{"compound": "isolated Mg adatom at the A-type step (square microfacet) of Pt(111)", "method": "r2SCAN+rVV10", "remark": "this method missed its lab check on metal adatoms; the slab's magnetism may be an artefact", "adsorption energy at the step's foot, from the free atom (negative if bound) [eV]": -4.360}
{"compound": "a single In adatom at an A step (with a square microfacet) of Ag(111)", "method": "PBEsol", "remark": "the same calculation in r2SCAN+rVV10 missed its lab check on metal adatoms", "adsorption energy at the step's foot, from the free atom (negative if bound) [eV]": -3.170}